{"formula": "LaHf2Ir2", "sg": "I4/mmm", "xc": "r²SCAN", "quadrupole coupling size (Hf) [MHz]": 1752, "highest NQR line (Hf) [MHz]": 375, "field gradient Vzz (Ir) [×10²¹ V/m²]": -20.0, "field gradient's asymmetry (Ir)": 0.00, "quadrupole coupling size (Ir) [MHz]": 394, "highest NQR line (Ir) [MHz]": 197}